{"compound": "(100)-oriented ottemannite Sn2S3 surface", "space_group": "Pnma, orthorhombic", "system": "outermost layer Sn (out of SnS), subsurface S (out of SnS), S, Sn (out of SnS), S (out of SnS) and SnS", "method": "r2SCAN+rVV10", "surface energy γ [J m-2]": 0.34}